substitutional Ti–V_Rh pair diffusion along the Σ3 (112)[1-10] symmetric tilt grain boundary in CsCl-type RhAl | RPBE (remark: not checked against measurements; a path might leave an antisite behind; not relaxed in its magnetic state) | E_m along [11-1]: 3.34 eV | lowest-direction migration energy relative to bulk: -0.66 eV | migration barrier in the easiest direction minus the bulk's, plus the segregation energy: -1.47 eV
4H-SiC [P63mc], defect pair of a Cl dopant on a C site and a vanadium dopant on a Si site, 4H polytype, charge -1, spin 3/2, on the hexagonal site of C and the hexagonal site of Si, about Cs symmetry, nucleus: Si with 4 C at 1.84 to 1.91 Å, 2.78 Å from the atom with the most spin | HSE06 hybrid DFT | atomic spin population (Voronoi partitioning): 0.067 electrons | N_s↑ − N_s↓ in the atom's PAW sphere: 0.003 electrons | atomic p spin population ρ_p (PAW sphere): 0.007 electrons | d-orbital spin population in the atom's PAW sphere: 0.013 electrons
reaction Ti(N(CH3)2)2Cl2* → Ti(N(CH3)2)Cl2* + N(CH3)2* on Al-terminated Al3Ti(110) precovered with 17.1 H per nm², surface cell area 1.4 nm² | harmonic transition-state theory on RPBE//rev-vdW-DF2 (remark: the layer rearranges into a higher form than its reference, and a lower one may exist; the search may have missed a lower arrangement of the layer; may be too fast, as any rise to the separated fragments isn't counted) | log10 of the reactive sticking coefficient at 300 °C, neglecting site blocking by the layer: -15.9
O at the Σ3 (112)[1-10] symmetric tilt grain boundary in bcc Ta, one solute atom per 0.80 nm² | r2SCAN meta-GGA (remark: only its sign was checked against measurements; the host has moments that may be an artifact) | Rice-Wang strengthening energy per solute atom (positive = strengthening, negative = embrittling), solute left at its as-cleaved site: -0.73 eV | ΔW_sep per unit area, no solute redistribution after cleavage: -0.15 J/m²
reaction RhF6* → RhF5* + F* on Si-terminated MnP-type RhSi(011) (axes b < a < c) precovered with 7.6 CH3 per nm², surface cell area 1.58 nm² | harmonic transition-state theory on optB88-vdW//rev-vdW-DF2 (remark: the same calculation in rev-vdW-DF2 missed its lab check on clean surfaces' barriers; the layer rearranges into a higher form than its reference, and a lower one may exist; the search may have missed a lower arrangement of the layer; may be too fast, as any rise to the separated fragments isn't counted) | log₁₀ of the forward rate constant k_f (s⁻¹) at 200 °C: 9.5 | log₁₀ of the forward rate constant k_f (s⁻¹) at 300 °C: 10.0 | log₁₀ of the forward rate constant k_f (s⁻¹) at 400 °C: 10.4
HI* → H* + I* on mixed Ni/Si-terminated NiSi(111), I-precovered at 6.0 per nm², surface cell area 1.16 nm² | optB88-vdW//rev-vdW-DF2 (remark: the same calculation in rev-vdW-DF2 missed its lab check on clean surfaces' barriers; the clean surface was searched harder than the layer; the clean surface's value is doubtful) | difference in gas-referenced transition-state energy between the covered and clean surfaces (covered − clean): 0.83 eV
pristine AlN (10-10) facet, Cl atom (in Cl4Ta; bonded to Ta) of reacted TaCl5 (split into Cl4Ta (on Al and N) and Cl (on Al)), at a coverage of 1.08/nm² | PBEsol ΔSCF on r2SCAN+rVV10 geometries (remark: not checked against measurements; other products may be lower) | Cl 2p3/2 chemical shift referenced to gas-phase TaCl5, mean of 5 Cl bonded to Ta: -2.44 eV
amorphous In-Ga-Zn oxide (In:Ga:Zn = 4:1:1), O atom (bonded to 3 In and 1 Zn; 3.07 Å from the defect) at an O vacancy with one H 4.1 Å away (charge -1; as H on metal; the missing O was bonded to 3 In and 1 Ga; the metals nearest to the vacant site are In at 1.6 Å, In at 1.7 Å, In at 2.5 Å, In at 3.3 Å and In at 3.4 Å) | r2SCAN meta-GGA (remark: such values missed their lab check; a learned potential made the glass; it may ionize in a larger cell; metals trap two of the electrons, and in HSE06 such forms are almost never as stable as charge +1) | oxygen-17 quadrupolar coupling C_Q: 3.59 MHz | quadrupole asymmetry parameter η: 0.35